Simulation summary

Task: estimate the r2SCAN+rVV10 result for a rearranged OH-bearing amorphous SiO2 surface at an adsorbed HF coverage of 1.4 nm⁻² (1.45 nm² surface cell) (remark: a rebuilt layer, which a real surface needn't reach; from a provisional projection; one patch of a glass that a learned potential made).
Answer: mean ICOHP per F-Si bond, added F with 1 Si neighbors -8.71 eV and ICOBI-derived mean bond order of F–Si bonds formed by added F having 1 Si in the first coordination shell 0.63

Task: estimate the r2SCAN+rVV10 result for an otherwise bare NiSi(010) slab (Pnma, with b the smallest lattice parameter) carrying 0.9 F adatoms per nm² (1.13 nm² surface cell) (remark: a rebuilt layer, which a real surface needn't reach; from a provisional projection; the starting surface has a lower form).
Answer: mean ICOHP per F-Si bond, added F with 1 Si neighbors -7.78 eV and ICOBI-derived mean bond order of F–Si bonds formed by added F having 1 Si in the first coordination shell 0.61

Task: estimate the r2SCAN+rVV10 result for Si(100) slab with F surface coverage of 8.5 atoms per square nanometre, built from the bare p(2×2) surface with buckled dimers (1.18 nm² surface cell) (remark: a rebuilt layer, which a real surface needn't reach; from a provisional projection).
Answer: mean ICOHP per F-Si bond, added F with 1 Si neighbors -8.29 eV and ICOBI-derived mean bond order of F–Si bonds formed by added F having 1 Si in the first coordination shell 0.67

Task: estimate the r2SCAN+rVV10 result for Si0.5Ge0.5(100), with OH on each dimer's Si and H on its Ge, on alternate sides of the row, after replacing 0.8 OH per nm² by F (1.23 nm² cell) (remark: from a provisional projection; one random arrangement of the alloy).
Answer: mean ICOHP per F-Si bond, added F with 1 Si neighbors -7.97 eV and ICOBI-derived mean bond order of F–Si bonds formed by added F having 1 Si in the first coordination shell 0.65

Q: What does r2SCAN+rVV10 give for a rearranged configuration of a-Si3N4 with surface NH2 and NH after HF adsorption at 1.7 molecules/nm² (1.16 nm² surface cell) (remark: a rebuilt layer, which a real surface needn't reach; from a provisional projection; one patch of a glass that a learned potential made)?
A: The mean ICOHP per F-Si bond, added F with 1 Si neighbors is -8.54 eV and the ICOBI-derived mean bond order of F–Si bonds formed by added F having 1 Si in the first coordination shell is 0.62.